First-principles data

Q: What does DFT (r2SCAN) give for CaIn<sub>4</sub>Sc<sub>3</sub> (space group R-3m)?
A: The electronic density of states at the Fermi level N(E<sub>F</sub>) is 0.66 per eV per atom.

Task: estimate the DFT (r2SCAN) result for ZnAlB (space group P-3m1).
Answer: electronic density of states at the Fermi level N(E<sub>F</sub>) 0.19 per eV per atom

Q: What does r²SCAN+rVV10 give for AgCeSb<sub>2</sub> (space group P4/nmm)?
A: The electronic density of states at the Fermi level N(E<sub>F</sub>) is 0.59 per eV per atom.

Q: What does DFT (r2SCAN) give for NbPt<sub>6</sub>Sn (space group P4/mmm)?
A: The electronic density of states at the Fermi level N(E<sub>F</sub>) is 0.61 per eV per atom.

Q: What does DFT (r2SCAN) give for Nb<sub>2</sub>NiPd (space group P4/mmm)?
A: The electronic density of states at the Fermi level N(E<sub>F</sub>) is 0.91 per eV per atom.

Task: estimate the DFT (r2SCAN) result for CCo<sub>2</sub>RuY (space group P4/mmm).
Answer: electronic density of states at the Fermi level N(E<sub>F</sub>) 0.44 per eV per atom

Q: What does DFT (r2SCAN) give for Sn<sub>2</sub>Ta<sub>3</sub>Ti<sub>3</sub> (space group R32)?
A: The electronic density of states at the Fermi level N(E<sub>F</sub>) is 1.24 per eV per atom.

Q: What does r²SCAN+rVV10 give for PbSe3 (space group Pnma)?
A: The electronic density of states at the Fermi level N(E<sub>F</sub>) is 0.013 per eV per atom.

Task: estimate the DFT (r2SCAN) result for Ca2NiPt4Ge3 (space group P-4m2).
Answer: electronic density of states at the Fermi level N(E<sub>F</sub>) 0.61 per eV per atom

Task: estimate the DFT (r2SCAN) result for Al<sub>3</sub>Sc<sub>6</sub>Zn (space group P2<sub>1</sub>/m).
Answer: electronic density of states at the Fermi level N(E<sub>F</sub>) 0.76 per eV per atom

Task: estimate the DFT (r2SCAN) result for Nb<sub>2</sub>PdTa (space group P4mm).
Answer: electronic density of states at the Fermi level N(E<sub>F</sub>) 1.00 per eV per atom

Task: estimate the DFT (r2SCAN) result for Al<sub>2</sub>AuSr (space group Cmcm).
Answer: electronic density of states at the Fermi level N(E<sub>F</sub>) 0.36 per eV per atom